Calculated properties

We ran rev-vdW-DF2 on CH3C(CH)(O)O* + O* → CH3C(C)(O)O* + OH* on Ir(100) and found that its breaking C-H bond distance at the TS is 1.38 Å, its dTS(H-O), forming bond is 1.24 Å, its abs(ν_imag) at the TS, rigid slab is 1453 cm⁻¹, its transition-state net Bader charge of the adsorbate is -1.60 e and its E_ZPE(TS) − E_ZPE(IS) is -0.14 eV.
We ran RPBE//r²SCAN+rVV10 on the ligand transfer O* + GeF4 → O-GeF3* + F*, which hands F to a top Zn atom (originally bonded to 3 O) on adsorbate-free wurtzite ZnO(10-10) (1.34 nm² cell) (remark: not checked against measurements) and found that its initial-state adsorption energy E_ads (negative values indicate binding) is -1.32 eV and its ΔE_rxn (separated reactants → product) is -0.94 eV.